crystal; space group; method; result
FeGe₃Mn₂; Cmmm; PBEsol; electron-phonon resistivity at 300 K 12.0 uOhm cm
PtSe₄; P2₁/c; r²SCAN+rVV10; "phonon free energy at 50 K 27 meV/atom; phonon free energy at 100 K 23 meV/atom; phonon free energy at 200 K 1 meV/atom; phonon free energy at 298 K -31 meV/atom; phonon free energy at 600 K -175 meV/atom; phonon free energy at 1000 K -424 meV/atom"